Simulation summary

compound; method; remark; result
gas-phase reaction TiCl3(OMe) → TiHCl3 + HCHO; ωB97M-V//PBE0-D3(BJ); not checked against measurements; "reaction enthalpy change, ΔH_rxn (298 K) 265.6 kJ mol⁻¹; ΔG_r at 298 K and 1 bar 220 kJ mol⁻¹; ΔG_r at 500 K and 1 bar 187 kJ mol⁻¹; ΔG_r at 700 K and 1 bar 153 kJ mol⁻¹"
insertion reaction TiBr4 + SiF2 → Ti(SiBrF2)Br3 in the gas phase; CCSD(T)//ωB97X-D3(BJ); the same calculation in ωB97M-V missed its lab check on transition metals' reaction enthalpies; enthalpy change from reactants to products at 298 K -55.9 kJ mol⁻¹
gas-phase reaction TiCl4 + SiH4 → TiHCl3 + SiH3Cl; CCSD(T)//PBE0-D3(BJ); not checked against measurements; reaction enthalpy change, ΔH_rxn (298 K) 89.5 kJ mol⁻¹
the gas-phase ligand exchange Ir(CH2CHCHCH2)Cp + AlH3 → IrH(CH2CHCHCH2) + AlH2Cp; PBE0-D3(BJ)//ωB97X-D3(BJ); not checked against measurements; enthalpy change from reactants to products at 298 K 155.9 kJ mol⁻¹
the gas-phase abstraction Zn(C2H5)2 + H → Zn(CH3CH)(C2H5) + H2; CCSD(T)//ωB97X-D3(BJ); -; enthalpy change from reactants to products at 298 K -35.8 kJ mol⁻¹
gas-phase reaction Ru(C2H5)Cp(CO)2 → Ru(C2H5)(CO)2 + Cp; PBE0-D3(BJ); not checked against measurements; "molar enthalpy of reaction at 298 K 358.9 kJ mol⁻¹; reaction entropy at 298 K and 1 bar 209 J/(mol K)"
the gas-phase reaction SnH3(NEtMe) → SnH2 + HNEtMe; r²SCAN-D4//PBE0-D3(BJ); not checked against measurements; reaction enthalpy change, ΔH_rxn (298 K) 71.9 kJ mol⁻¹
gas-phase reaction CH3CH(CH3)CH2CH(CH3)CH3 → CH3CH(CH2)CH3 + CH3CHCH3; optB88-vdW//PBE0-D3(BJ); -; molar enthalpy of reaction at 298 K 339.3 kJ mol⁻¹